orthorhombic Ni<sub>2</sub>Pd<sub>4</sub>Pt<sub>3</sub> (space group Cmmm) by r2SCAN meta-GGA → average volume per atom 14.2 Å³ per atom
CaTe (space group F-43m) by G₀W₀@r2SCAN (with r2SCAN's spin-orbit coupling added) → theoretical lowest direct G₀W₀ quasiparticle gap including SOC 4.51 eV, theoretical E<sub>g</sub>,dir − E<sub>g</sub> (G0W0+SOC) 0.00 eV
tetragonal Ca<sub>5</sub>Mg<sub>4</sub>Ge<sub>4</sub> (space group I4/m) by r2SCAN meta-GGA → average volume per atom 24.4 Å³ per atom
rhombohedral ZrSnO<sub>3</sub> (space group R-3) by G₀W₀@r2SCAN (with r2SCAN's spin-orbit coupling added) → theoretical lowest direct G₀W₀ quasiparticle gap including SOC 4.86 eV, theoretical E<sub>g</sub>,dir − E<sub>g</sub> (G0W0+SOC) 0.95 eV
cubic Ca<sub>3</sub>SbO (space group Pm-3m) by r2SCAN+rVV10 → average volume per atom 21.6 Å³ per atom
monoclinic K<sub>2</sub>NaYF<sub>6</sub> (space group P2<sub>1</sub>/c), (110) surface plane by r2SCAN+rVV10 (remark: about 1.7 eV more on a face of like energy) → ionization potential (semilocal DFT) 7.82 eV, semi-local DFT electron affinity (EA) 0.07 eV
orthorhombic CeHf<sub>2</sub>ON<sub>3</sub> (space group Pnma) by r2SCAN meta-GGA → shear modulus of elasticity 108 GPa, elastic modulus 273 GPa
Sr7GdMn8Se8O48 (space group P1) by r2SCAN+U → theoretical band gap with SOC 1.03 eV
RbTaNb2O8 (space group Cmc21) by HSE06 hybrid DFT → theoretical smallest valence-to-conduction band separation at the same k-point 4.42 eV
NaNpO4 (space group Cmmm) by r2SCAN meta-GGA → average volume per atom 14.2 Å³ per atom
cubic Ag<sub>2</sub>(AsF<sub>6</sub>)F (space group Fd-3m) by r2SCAN+rVV10 → net magnetic moment μ 0.00 μB/atom
orthorhombic PbAsO<sub>2</sub>Cl (space group P2<sub>1</sub>2<sub>1</sub>2<sub>1</sub>) by r2SCAN meta-GGA → shear modulus of elasticity 14 GPa, elastic modulus 35 GPa
monoclinic LaIrO<sub>4</sub> (space group P2<sub>1</sub>/c) by r2SCAN meta-GGA (remark: the magnetic order is undecided) → net magnetic moment μ 0.00 μB/atom
hexagonal Ta<sub>3</sub>SiC<sub>2</sub> (space group P6<sub>3</sub>/mmc), (10-12) surface plane by r2SCAN meta-GGA → workfunction 3.96 eV
La2AgPO2 (space group P63/mmc) by r2SCAN meta-GGA → ΔE<sub>f</sub> -2.46 eV atom⁻¹
rhombohedral CsYSc<sub>4</sub>Zr<sub>2</sub>N<sub>8</sub> (space group R-3m) by r2SCAN meta-GGA → bulk modulus B<sub>0</sub> 167 GPa